Calculated properties

With harmonic transition-state theory on r²SCAN+rVV10//rev-vdW-DF2, we obtain for the loss of one O atom from adsorbed MoO2I2 to the Mo(321) surface, leaving MoOI2* and O*, at a silicon precoverage of 5.4 atoms per nm² (surface cell area 1.11 nm²) (remark: the same calculation in rev-vdW-DF2 missed its lab check on clean surfaces' barriers; may be too fast, as any rise to the separated fragments isn't counted) a log10 of the reaction probability per collision from the gas (300 °C) of 0.0.
With harmonic transition-state theory on optB88-vdW//rev-vdW-DF2, we obtain for the dissociation of adsorbed Ru(CH2CHCHCH2)(CO)3 into adsorbed Ru(CH2CHCHCH)(CO)3 and H on CH2CHCHCH2-precovered Ru(0001) (1.9 CH2CHCHCH2 per nm²) (surface cell area 1.59 nm²) (remark: the same calculation in rev-vdW-DF2 missed its lab check on clean surfaces' barriers; may be too fast, as any rise to the separated fragments isn't counted) a log10 of the reaction probability per collision from the gas (300 °C, if the layer doesn't block it) of 0.0.
With harmonic transition-state theory on RPBE//rev-vdW-DF2, we obtain for the splitting of adsorbed Ir(acac)(CO)2 into Ir(CH3C(O)CC(CH3)O)(CO)2* and H* on Ir(111) with a preadsorbed C2H5 density of 5.0 per nm² (1.61 nm² cell, acac: acetylacetonate) (remark: the barrier may be too low, as DFT didn't follow the whole path; DFT didn't follow the whole path; may be too fast, as any rise to the separated fragments isn't counted) a log10 of the reaction probability per collision from the gas (300 °C, if the layer doesn't block it) of -36.1.
Calculations on the reaction Rh(acac)(cod)* → Rh(cyclo[CH2CH2CHCHCH2CHCHCH])(acac)* + H* on Rh(111) precovered with 5.7 CO per nm² (1.57 nm² cell, acac: acetylacetonate, cod: 1,5-cyclooctadiene) with harmonic transition-state theory on r²SCAN+rVV10//rev-vdW-DF2 (remark: the same calculation in rev-vdW-DF2 missed its lab check on clean surfaces' barriers; any barrier to entering the layer is left out; the slab's lower magnetic state isn't used; may be too fast, as any rise to the separated fragments isn't counted) yield a log10 of the reaction probability per collision from the gas (300 °C, if the layer doesn't block it) of 0.0.
Calculations on the reaction Ni(Me-amd)2* → Ni(CH3NC(CH3)NCH2)(Me-amd)* + H* on Ni/Si-terminated NiSi(111) precovered with 3.9 I per nm² (1.54 nm² cell, Me-amd: N,N'-dimethylacetamidinate) with harmonic transition-state theory on r²SCAN+rVV10//rev-vdW-DF2 (remark: the same calculation in rev-vdW-DF2 missed its lab check on clean surfaces' barriers; the barrier may be far too high, as the path may not begin at the reactant's lowest pose; the layer rearranges into a higher form than its reference, and a lower one may exist; may be too fast, as any rise to the separated fragments isn't counted) yield a log10 of the reaction probability per collision from the gas (300 °C, if the layer doesn't block it) of 0.0.
With harmonic transition-state theory on optB88-vdW//rev-vdW-DF2, we obtain for the dissociation of adsorbed Al(CH3)2Cl into adsorbed Al(CH3)2 and Cl on PF3-precovered Al/Ni-terminated NiAl(110) (3.2 PF3/nm²) (surface cell area 0.94 nm²) (remark: the same calculation in rev-vdW-DF2 missed its lab check on clean surfaces' barriers; no saddle was found on the path; may be too fast, as any rise to the separated fragments isn't counted) a log10 of the reaction probability per collision from the gas (300 °C, if the layer doesn't block it) of -0.1.
With harmonic transition-state theory on rev-vdW-DF2, we obtain for the decomposition of Al(CH3)2Cl* to Al(CH3)Cl* + CH3* on the (111) face of Al3Sc terminated by both aluminum and scandium and carrying 16.4 Al adatoms per square nanometer (surface cell area 1.16 nm²) (remark: this method missed its lab check on clean surfaces' barriers; the saddle has no imaginary mode on a rigid slab; the surface itself rearranges; may be too fast, as any rise to the separated fragments isn't counted) a log10 of the reaction probability per collision from the gas (300 °C) of 0.0.
With harmonic transition-state theory on optB88-vdW//rev-vdW-DF2, we obtain for the reaction Ru(chd)(CO)3* → Ru(chd)(CO)2* + CO* on Al-terminated RuAl(100) precovered with 22.3 Ru per nm² (1.61 nm² cell, chd: 1,3-cyclohexadiene) (remark: the same calculation in rev-vdW-DF2 missed its lab check on clean surfaces' barriers; the barrier may be too high, as the path starts above the reactants' lowest state; the search may have missed a lower arrangement of the layer; may be too fast, as any rise to the separated fragments isn't counted) a log10 of the reaction probability per collision from the gas (300 °C) of 0.0.